Computed values

Within r2SCAN meta-GGA, orthorhombic BeLiAs [Pnma] is found to have an electron effective mass m* of 0.51 m₀. O3-type CrKO2 was studied in r2SCAN+U+rVV10, where its electron effective mass m* equals 2.41 m₀. Within r2SCAN meta-GGA, orthorhombic SnCa2O4 [Pbam] is found to have an electron effective mass m* of 0.40 m₀. Within r2SCAN+rVV10, trigonal Tl2SeO3 [P321] is found to have an electron effective mass m* of 0.91 m₀. monoclinic SnCrKSe4 [Pm] was studied in r2SCAN+rVV10, where its electron effective mass m* equals 0.57 m₀. monoclinic CaSiI4 [P21/m] was studied in r2SCAN+rVV10, where its electron effective mass m* equals 0.68 m₀. Within r2SCAN+rVV10, trigonal Bi2YNa3 [P-3m1] is found to have an electron effective mass m* of 0.56 m₀. trigonal In2S3 [P-3m1] was studied in r2SCAN meta-GGA, where its electron effective mass m* equals 0.21 m₀. spinel Ga2CdO4 was studied in r2SCAN meta-GGA, where its electron effective mass m* equals 0.24 m₀. monoclinic BiKS2 [C2/c] was studied in r2SCAN+rVV10, where its electron effective mass m* equals 0.42 m₀. orthorhombic CdCa2SrO4 [Cmmm] was studied in r2SCAN meta-GGA, where its electron effective mass m* equals 0.35 m₀. Within r2SCAN meta-GGA, SrCaO2 [R-3m] is found to have an electron effective mass m* of 0.55 m₀.